Simulation summary

Within HSE06 on r2SCAN geometries, a Ga atom (bonded to 5 O; 3.64 Å from the defect) at an O vacancy (charge 0; the missing O was bonded to 1 In and 2 Zn; nearest metals Zn at 1.4 Å, In at 1.7 Å, Zn at 1.8 Å, In at 3.2 Å and Zn at 3.5 Å) in amorphous InGaZnO4 (cooled at 270 K/ps) (remark: such values missed their lab check; a learned potential made the glass; the structure isn't a minimum in HSE06) is found to have a quadrupole coupling C_Q of ⁷¹Ga of 27.4 MHz.
A Ga atom (with a share of the trapped electrons; neighbours O at 1.90, 2.01 and 2.06 Å; nearest metal Zn at 2.57 Å; 1.47 Å from the defect) at an O vacancy (charge 0; the missing O was bonded to 1 Ga and 2 Zn; nearest metals Ga at 1.5 Å, Zn at 1.6 Å, Zn at 2.0 Å, Ga at 3.1 Å and Zn at 3.6 Å) in amorphous Ga-Zn-O with Ga:Zn = 1:2 was studied in r2SCAN (remark: such values missed their lab check; a learned potential made the glass), where its quadrupole coupling C_Q of ⁷¹Ga equals -29.6 MHz and its field-gradient asymmetry η equals 0.11.
A Ga atom (bonded to 6 O; to 4 O without the defect; 3.95 Å from the defect) at interstitial H (charge -1; as H on metal; nearest metals In at 1.9 Å, In at 2.0 Å, Zn at 2.8 Å, In at 2.9 Å and Ga at 3.2 Å) in amorphous In-Ga-Zn oxide (In:Ga:Zn = 1:4:1) was studied in HSE06 on r2SCAN geometries (remark: such values missed their lab check; a learned potential made the glass; usually not the lowest form at this charge), where its quadrupole coupling C_Q of ⁷¹Ga equals 26.6 MHz.
Within r2SCAN, a Ga atom (bonded to 5 O at 1.86 to 1.98 Å) in amorphous Ga2O3 (defect-free, quenched sample 3) (remark: such values missed their lab check; a learned potential made the glass) is found to have a quadrupole coupling C_Q of ⁷¹Ga of 9.9 MHz and a field-gradient asymmetry η of 0.84.
A Ga atom (bonded to 5 O; to 4 O without the defect; 3.20 Å from the defect) at an O vacancy (charge 0; the missing O was bonded to 1 Ga and 3 Zn; nearest metals Zn at 1.5 Å, Zn at 1.6 Å, Zn at 1.9 Å, Ga at 2.6 Å and Zn at 3.1 Å) in amorphous InGaZnO_x (In/Ga/Zn molar ratio 1/3/6) was studied in LAK on r2SCAN geometries (remark: such values missed their lab check; a learned potential made the glass; includes a lasting rearrangement of the glass), where its quadrupole coupling C_Q of ⁷¹Ga equals -12.1 MHz.
A Ga atom (bonded to 5 O; 3.36 Å from the defect) at an O vacancy (charge 0; the missing O was bonded to 2 In and 2 Zn; nearest metals Zn at 1.6 Å, Zn at 1.7 Å, In at 1.9 Å, In at 2.6 Å and Ga at 3.4 Å) in amorphous InGaZnO_x (In/Ga/Zn molar ratio 2/1/2) was studied in HSE06 on r2SCAN geometries (remark: such values missed their lab check; a learned potential made the glass), where its quadrupole coupling C_Q of ⁷¹Ga equals -13.4 MHz.
A Ga atom (bonded to 4 O at 1.83 to 1.89 Å) (the higher in coupling of 2 such) in amorphous InGaZnO_x (In/Ga/Zn molar ratio 3/1/2) (no defects, quench #5) was studied in r2SCAN with semicore states (remark: such values missed their lab check; a learned potential made the glass), where its quadrupole coupling C_Q of ⁷¹Ga equals 25.9 MHz.
Within LAK on r2SCAN geometries, a Ga atom (bonded to 4 O; 3.01 Å from the defect) at interstitial H (charge -1; as H on metal; nearest metals Zn at 1.7 Å, Zn at 1.8 Å, In at 2.6 Å, In at 2.9 Å and Ga at 3.0 Å) in amorphous InGaZnO_x (In/Ga/Zn molar ratio 5/1/6) (remark: such values missed their lab check; a learned potential made the glass; usually not the lowest form at this charge; the sign means little, as η is near 1) is found to have a quadrupole coupling C_Q of ⁷¹Ga of -19.1 MHz.
A Ga atom (with a share of the trapped electrons; neighbours O at 1.86, 1.88 and 1.93 Å; nearest metal Zn at 2.65 Å; 1.47 Å from the defect) at an O vacancy (charge 0; the missing O was bonded to 1 Ga and 2 Zn; nearest metals Ga at 1.5 Å, Zn at 1.7 Å, Zn at 1.7 Å, Zn at 3.4 Å and Zn at 3.4 Å) in amorphous InGaZnO_x (In/Ga/Zn molar ratio 1/1/4) was studied in HSE06 on r2SCAN geometries (remark: such values missed their lab check; a learned potential made the glass), where its quadrupole coupling C_Q of ⁷¹Ga equals -12.8 MHz and its field-gradient asymmetry η equals 0.73.
Within r2SCAN, a Ga atom (bonded to 4 O at 1.85 to 1.89 Å) (the higher in coupling of 2 such) in amorphous In-Ga-O with In:Ga = 1:5 (no defects, quench #2) (remark: such values missed their lab check; a learned potential made the glass) is found to have a quadrupole coupling C_Q of ⁷¹Ga of 20.9 MHz and a field-gradient asymmetry η of 0.67.
Within r2SCAN with semicore states, a Ga atom (bonded to 4 O at 1.83 to 1.87 Å) (the lower in coupling of 2 such) in amorphous InGaZnO_x (In/Ga/Zn molar ratio 1/3/2) (no defects, quench #5) (remark: such values missed their lab check; a learned potential made the glass) is found to have a quadrupole coupling C_Q of ⁷¹Ga of 12.0 MHz.
A Ga atom (bonded to 4 O; 3.02 Å from the defect) at an O vacancy (charge 0; the missing O was bonded to 2 In and 1 Ga; nearest metals Ga at 1.6 Å, In at 1.9 Å, In at 2.4 Å, Ga at 3.0 Å and Ga at 3.4 Å) in amorphous In-Ga-O with In:Ga = 1:2 was studied in HSE06 on r2SCAN geometries (remark: such values missed their lab check; a learned potential made the glass), where its quadrupole coupling C_Q of ⁷¹Ga equals -15.2 MHz.
A Ga atom (bonded to 4 O; to 5 O without the defect; 2.09 Å from the defect) at an O vacancy (charge 0; the missing O was bonded to 1 In, 2 Ga and 1 Zn; nearest metals Ga at 1.6 Å, In at 1.7 Å, Ga at 2.1 Å, Zn at 2.5 Å and Zn at 3.6 Å) in amorphous InGaZnO_x (In/Ga/Zn molar ratio 1/2/1) was studied in r2SCAN (remark: such values missed their lab check; a learned potential made the glass), where its quadrupole coupling C_Q of ⁷¹Ga equals 23.2 MHz and its field-gradient asymmetry η equals 0.81.
Within r2SCAN, a Ga atom (bonded to 4 O; 2.45 Å from the defect) at interstitial H (charge -1; as H on metal; nearest metals In at 1.7 Å, Ga at 2.5 Å, Ga at 2.6 Å, Ga at 3.3 Å and Ga at 3.3 Å) in amorphous InGaZnO_x (In/Ga/Zn molar ratio 2/2/1) (remark: such values missed their lab check; a learned potential made the glass; the structure isn't a minimum in HSE06; usually not the lowest form at this charge) is found to have a quadrupole coupling C_Q of ⁷¹Ga of -25.0 MHz and a field-gradient asymmetry η of 0.76.
Within HSE06 on r2SCAN geometries, a Ga atom (bonded to 4 O at 1.80 to 1.90 Å) in amorphous In-Ga-O with In:Ga = 1:1 (no defects, quench #4) (remark: such values missed their lab check; a learned potential made the glass) is found to have a quadrupole coupling C_Q of ⁷¹Ga of 23.4 MHz.
Within HSE06 on r2SCAN geometries, a Ga atom (bonded to 5 O; 3.87 Å from the defect) at interstitial H (charge +1; as a hydroxyl; nearest metals Zn at 2.4 Å, Ga at 2.6 Å, Ga at 2.6 Å, Zn at 2.8 Å and Zn at 2.8 Å) in amorphous Ga-Zn oxide (Ga:Zn = 5:1) (remark: such values missed their lab check; a learned potential made the glass) is found to have a quadrupole coupling C_Q of ⁷¹Ga of 22.0 MHz.